Computed values

Compound	System	Method	Remark	Electron work function [eV]
CaCo4As2	(100) film, about 14 Å thick (on the ordered crystal's own axes), with Sb for the outermost As	HSE06	doubtful	4.91